Calculated properties

When the (100) surface of GdAl [Pbcm] (ending in Gd over Al) is calculated with r2SCAN, the vertical relaxation of surface gadolinium (negative towards the centre of the slab) is -0.13 Å. We ran r2SCAN+rVV10 on the (111) surface of antifluorite K2PtCl6 [Fm-3m] (ending in KCl3 over Pt) and found that its vertical relaxation of surface chlorine (negative towards the centre of the slab) is 0.00 Å and its vertical relaxation of surface potassium (negative towards the centre of the slab) is -0.26 Å. When the (111) surface plane of Ag2PO4 [Fddd, No. 70] (outermost layer Ag, subsurface O) is calculated with r2SCAN, the vertical relaxation of surface silver (negative towards the centre of the slab) is -0.55 Å. We ran r2SCAN+rVV10 on the (100) surface plane of AmSb [Fm-3m, No. 225] (outermost layer AmSb, subsurface AmSb) and found that its vertical relaxation of surface americium (negative towards the centre of the slab) is -0.04 Å and its vertical relaxation of surface antimony (negative towards the centre of the slab) is 0.06 Å. When the (101) surface plane of Cu2BeSiTe4 [I-42m, No. 121] (outermost layer a half layer of Be, subsurface Te) is calculated with r2SCAN+rVV10, the vertical relaxation of surface beryllium (negative towards the centre of the slab) is -2.26 Å. When the (100) surface plane of FeSi-type PtAl (outermost layer PtAl, subsurface PtAl) is calculated with r2SCAN, the vertical relaxation of surface platinum (negative towards the centre of the slab) is -0.16 Å and the vertical relaxation of surface aluminum (negative towards the centre of the slab) is -0.13 Å. We ran r2SCAN+rVV10 on the (001) surface plane of SrYAgTe3 [Cmcm, No. 63] (outermost layer a half layer of SrAgTe, subsurface Te) and found that its vertical relaxation of surface strontium (negative towards the centre of the slab) is -0.67 Å, its vertical relaxation of surface tellurium (negative towards the centre of the slab) is 0.28 Å and its vertical relaxation of surface silver (negative towards the centre of the slab) is -0.33 Å. We ran r2SCAN on the (101) surface plane of BaCr2As2 [I4/mmm, No. 139] (outermost layer As, subsurface Cr) and found that its vertical relaxation of surface arsenic (negative towards the centre of the slab) is -0.02 Å. We ran r2SCAN on the (114) surface plane of D023 HfAl3 (outermost layer HfAl3, subsurface HfAl3) and found that its vertical relaxation of surface hafnium (negative towards the centre of the slab) is -0.07 Å. When the (110) surface plane of L12 Pt3Zn [Pm-3m, No. 221] (outermost layer a half layer of PtZn, subsurface 2 Pt) is calculated with r2SCAN, the vertical relaxation of surface platinum (negative towards the centre of the slab) is -0.21 Å and the vertical relaxation of surface zinc (negative towards the centre of the slab) is -0.20 Å. We ran r2SCAN on the (211) surface plane of cubic BaBiO3 [Fm-3m, No. 225] (outermost layer a half layer of O, subsurface BaBiO) and found that its vertical relaxation of surface oxygen (negative towards the centre of the slab) is -0.52 Å. We ran r2SCAN on the (110) surface of Zr4NbTe4 [I4/m] (ending in Te over Zr) and found that its vertical relaxation of surface tellurium (negative towards the centre of the slab) is 0.00 Å.